1. Zn at the Σ3 (112)[1-10] symmetric tilt grain boundary in fcc Cu, substituting on the most compressed Cu site, one solute atom per 0.63 nm²: r2SCAN (remark: this method missed its lab check) solute segregation energy, referenced to a substitutional site in bulk Cu (negative values favour segregation) 0.04 eV
2. Ag segregant at the N-terminated Cu(111)/WC-type TaN(0001) coincidence interface, Γ = 1/0.66 atoms/nm², 4:3 interface supercell, twisted by 30°, TaN lattice strained -0.6% and -0.6%: r2SCAN (remark: not checked against measurements; an idealized interface, with no sites tried inside the TaN) lowest segregation energy, referenced to a substitutional site in bulk Cu (negative values favour segregation) -0.04 eV
3. interfacial Mn at coincident Cu(001)/TiN(001), most compressed Cu site substituted (one solute per 0.83 nm²), 13:9 commensurate cells, misorientation 33.7°, TiN strains 1.5% and 1.5%: r2SCAN (remark: not checked against measurements; an idealized interface, with no sites tried inside the TiN) solute segregation energy, referenced to a substitutional site in bulk Cu (negative values favour segregation) -0.05 eV